DFT results

rutile germania(001) surface, t_film = 7.3 Å
functional: HSE06@PBE
ionization energy: 8.48 eV

GeSSe (No. 156), 2D slab, 1L nanosheet
functional: PBE+D3(BJ)
remark: doubtful
ionization energy: 5.56 eV

molybdenum dioxide, 2D slab
functional: HSE06
ionization energy: 7.36 eV

corundum-type gallium(III) oxide(0001) surface, t_film = 6.7 Å
functional: revPBE
ionization energy: 7.08 eV

ZrSSe (No. 164), 2D slab, 2 ML
functional: revPBE
ionization energy: 6.29 eV

beta-Ge3N4 (P63/m), (0001) surface, 6.2 Å film
functional: PBE+D3
ionization energy: 6.18 eV

HgZnSe2 (P63mc), (10-10) surface, 7.2 Å film
functional: r2SCAN+D3(BJ)
ionization energy: 5.53 eV

SnSSe, 2D slab
functional: r2SCAN
remark: doubtful
ionization energy: 6.71 eV

alpha-alane(11-20) surface, t_film = 4.4 Å
functional: PBEsol
ionization energy: 6.31 eV

Bi₃SbS₂Te₄(010) surface (No. 8), t_film = 4.2 Å
functional: LDA
ionization energy: 4.90 eV

Al₆As₅P(010) surface (No. 8), t_film = 18.1 Å
functional: PBE
ionization energy: 5.36 eV

titanium dioxide(10-11) surface (No. 180), t_film = 7.8 Å
functional: PBEsol+U
ionization energy: 7.80 eV
lab value: TiO2 (phase not stated): ionisation energy = 7.3 eV

MoSeTe (No. 164), 2D slab, 3 ML
functional: PBE0@PBE
remark: doubtful
ionization energy: 5.45 eV

beta-gallium selenide, 2D slab, 2 ML
functional: LDA
ionization energy: 5.52 eV
lab value: GaSe (phase not stated): ionisation energy = 5.4 eV

InGaBP₃(11-20) surface (No. 156), t_film = 3.7 Å
functional: PBEsol
ionization energy: 5.52 eV

ScAlN₂(010) surface (No. 33), t_film = 6.8 Å
functional: LDA
ionization energy: 4.70 eV

SnSiGe₂(11-20) surface (No. 160), H-terminated 6.2 Å slab
functional: PBE
ionization energy: 4.68 eV

tin diselenide(110) surface (No. 122), t_film = 10.2 Å
functional: PW91
ionization energy: 5.84 eV

Mg₂Pt₃O₈(0001) surface (No. 166), t_film = 14.5 Å
functional: HSEsol
ionization energy: 8.18 eV

InGaN₂(100) surface (No. 31), t_film = 5.0 Å
functional: RPBE
ionization energy: 4.98 eV

GaAl₄P₅(100) surface (No. 82), t_film = 4.4 Å
functional: PBE
ionization energy: 5.76 eV

rocksalt lithium chloride(001) surface (No. 225), t_film = 15.4 Å
functional: PBE+D3
ionization energy: 6.94 eV

InAl₂Sb₃(010) surface (No. 44), t_film = 20.2 Å
functional: HSE06@PBE
ionization energy: 4.99 eV

silica(100) surface (No. 33), t_film = 10.2 Å
functional: HSE06
ionization energy: 8.00 eV
lab value: SiO2 (amorphous): ionisation energy = 9.4 eV